DFT results

We ran r²SCAN on an In atom (neighbours O at 2.09, 2.11, 2.16, 2.17 and 2.24 Å; nearest metal In at 3.06 Å; 2.25 Å from the defect) at an O vacancy (charge +1; the missing O was bonded to 4 In; nearest metals In at 2.0 Å, In at 2.3 Å, In at 2.4 Å, In at 2.8 Å and In at 4.0 Å) in In2O3 (amorphous) (remark: not checked against measurements; a learned potential made the glass; it may ionize in a larger cell; this method's Ga and In couplings were 30 to 70% too small in two measured radicals; the isotropic part lacks core polarization; this form is never the stable one in HSE06) and found that its isotropic ¹¹⁵In hyperfine coupling is 279 MHz, its principal ¹¹⁵In hyperfine value (smallest in size) is 254 MHz, its principal ¹¹⁵In hyperfine value (middle in size) is 258 MHz and its principal ¹¹⁵In hyperfine value (largest in size) is 324 MHz.

When an In atom (neighbours O at 2.00, 2.07, 2.11, 2.23 and 2.24 Å; nearest metal In at 3.18 Å; 3.2 Å from the defect) at interstitial H (charge 0; as H on metal; nearest metals Zn at 1.7 Å, Zn at 1.8 Å, Zn at 2.8 Å, Zn at 2.9 Å and In at 2.9 Å) in amorphous In-Zn-O with In:Zn = 1:3 is calculated with LAK on r2SCAN geometries (remark: a learned potential made the glass; the structure isn't a minimum in HSE06; the isotropic part lacks core polarization; this form is never the stable one in HSE06), the isotropic ¹¹⁵In hyperfine coupling is -29.7 MHz, the principal ¹¹⁵In hyperfine value (smallest in size) is -28.5 MHz, the principal ¹¹⁵In hyperfine value (middle in size) is -29.2 MHz and the principal ¹¹⁵In hyperfine value (largest in size) is -31.5 MHz.

When an In atom (neighbours O at 2.08, 2.10, 2.13, 2.15 and 2.26 Å; nearest metal Ga at 3.10 Å; 6.3 Å from the defect) at an O vacancy holding one H (charge 0; as H on metal; the missing O was bonded to 3 Ga; nearest metals Ga at 1.8 Å, Ga at 2.0 Å, Ga at 2.3 Å, In at 2.9 Å and Zn at 3.1 Å) in amorphous In-Ga-Zn-O (In:Ga:Zn = 1:4:1) is calculated with HSE06 on r2SCAN geometries (remark: not checked against measurements; a learned potential made the glass; the structure isn't a minimum in HSE06; this method's Ga and In couplings were 30 to 70% too small in two measured radicals; the isotropic part lacks core polarization; this form is never the stable one in HSE06), the isotropic ¹¹⁵In hyperfine coupling is 46.6 MHz, the principal ¹¹⁵In hyperfine value (smallest in size) is 45.1 MHz, the principal ¹¹⁵In hyperfine value (middle in size) is 45.3 MHz and the principal ¹¹⁵In hyperfine value (largest in size) is 49.4 MHz.

When an In atom (neighbours O at 2.07, 2.10 and 2.14 Å; nearest metal Ga at 2.98 Å; 2.22 Å from the defect) with the most spin in its sphere at an O vacancy holding one H (charge 0; as H on metal; the missing O was bonded to 2 In and 2 Ga; nearest metals Ga at 1.9 Å, Ga at 2.1 Å, In at 2.2 Å, In at 2.6 Å and Ga at 3.4 Å) in amorphous In-Ga-O with In:Ga = 2:1 is calculated with r²SCAN (remark: not checked against measurements; a learned potential made the glass; it may ionize in a larger cell; this method's Ga and In couplings were 30 to 70% too small in two measured radicals; the isotropic part lacks core polarization; this form is never the stable one in HSE06), the isotropic ¹¹⁵In hyperfine coupling is 4475 MHz, the principal ¹¹⁵In hyperfine value (smallest in size) is 4393 MHz, the principal ¹¹⁵In hyperfine value (middle in size) is 4396 MHz and the principal ¹¹⁵In hyperfine value (largest in size) is 4636 MHz.

When an In atom (neighbours O at 2.12, 2.15, 2.15, 2.17 and 2.34 Å; nearest metal In at 3.13 Å; 2.12 Å from the defect) with the most spin in its sphere at an O vacancy (charge +1; the missing O was bonded to 3 In and 1 Zn; nearest metals In at 2.1 Å, In at 2.3 Å, Zn at 2.6 Å, In at 2.7 Å and Zn at 2.9 Å) in amorphous In-Ga-Zn-O (In:Ga:Zn = 3:1:1) is calculated with r²SCAN (remark: not checked against measurements; a learned potential made the glass; it may ionize in a larger cell; this method's Ga and In couplings were 30 to 70% too small in two measured radicals; the isotropic part lacks core polarization; this form is never the stable one in HSE06), the isotropic ¹¹⁵In hyperfine coupling is 1390 MHz, the principal ¹¹⁵In hyperfine value (smallest in size) is 1360 MHz, the principal ¹¹⁵In hyperfine value (middle in size) is 1362 MHz and the principal ¹¹⁵In hyperfine value (largest in size) is 1449 MHz.

When an In atom (neighbours O at 2.05, 2.08, 2.11, 2.17 and 2.26 Å; nearest metal Zn at 3.23 Å; 4.68 Å from the defect) at an O vacancy (charge +1; the missing O was bonded to 1 In, 1 Ga and 1 Zn; nearest metals Ga at 1.6 Å, Zn at 1.7 Å, In at 2.3 Å, Zn at 3.4 Å and In at 3.5 Å) in amorphous In-Ga-Zn oxide (In:Ga:Zn = 5:1:3) is calculated with LAK on r2SCAN geometries (remark: not checked against measurements; a learned potential made the glass; it may ionize in a larger cell; the isotropic part lacks core polarization; this form is never the stable one in HSE06), the isotropic ¹¹⁵In hyperfine coupling is 90.0 MHz, the principal ¹¹⁵In hyperfine value (smallest in size) is 85.0 MHz, the principal ¹¹⁵In hyperfine value (middle in size) is 85.0 MHz and the principal ¹¹⁵In hyperfine value (largest in size) is 99.0 MHz.

When an In atom (neighbours O at 2.09, 2.10, 2.11, 2.18 and 2.30 Å; nearest metal Ga at 2.99 Å; 5.13 Å from the defect) at an O vacancy (charge +1; the missing O was bonded to 1 In, 2 Ga and 1 Zn; nearest metals Ga at 2.0 Å, In at 2.4 Å, Ga at 2.5 Å, Ga at 2.8 Å and Zn at 2.9 Å) in InGaZnO4 (amorphous) is calculated with r²SCAN (remark: not checked against measurements; a learned potential made the glass; it may ionize in a larger cell; this method's Ga and In couplings were 30 to 70% too small in two measured radicals; the isotropic part lacks core polarization; this form is never the stable one in HSE06), the isotropic ¹¹⁵In hyperfine coupling is 194 MHz, the principal ¹¹⁵In hyperfine value (smallest in size) is 189 MHz, the principal ¹¹⁵In hyperfine value (middle in size) is 190 MHz and the principal ¹¹⁵In hyperfine value (largest in size) is 204 MHz.

When an In atom (neighbours O at 2.06, 2.09, 2.16, 2.22 and 2.28 Å; nearest metal Zn at 3.01 Å; 4.7 Å from the defect) at an O vacancy (charge +1; the missing O was bonded to 2 Ga and 1 Zn; nearest metals Ga at 1.9 Å, Zn at 2.0 Å, Ga at 2.2 Å, Ga at 3.7 Å and Zn at 3.9 Å) in amorphous In-Ga-Zn-O (In:Ga:Zn = 1:3:2) is calculated with r²SCAN (remark: not checked against measurements; a learned potential made the glass; this method's Ga and In couplings were 30 to 70% too small in two measured radicals; the isotropic part lacks core polarization; this form is never the stable one in HSE06), the isotropic ¹¹⁵In hyperfine coupling is 37.4 MHz, the principal ¹¹⁵In hyperfine value (smallest in size) is 35.2 MHz, the principal ¹¹⁵In hyperfine value (middle in size) is 35.7 MHz and the principal ¹¹⁵In hyperfine value (largest in size) is 41.2 MHz.